DFT results

When Rb2HfSe3 (C2/c) (start: PBE) is calculated with G₀W₀@PBE, the least direct gap by G0W0 from PBE is 2.95 eV and the excess of the least direct gap over the band gap by G0W0 from PBE is 0.00 eV.